Simulation summary

## amorphous SiO2 with 4.1 OH per nm², band of the Si-O stretch of OH bonded to Si (the lower in wavenumber of 2 such; one mode per cell) at the reacting site before the step O-SiHCl2* + H2O → O-SiHCl(OH)* + HCl (earlier: SiHCl3 binds at O-H and loses Cl as HCl), 1.5 nm² cell
PBEsol results
remark: such values missed their lab check in r2SCAN+rVV10; one small patch, and a learned potential made the glass
harmonic wavenumber: 919 cm-1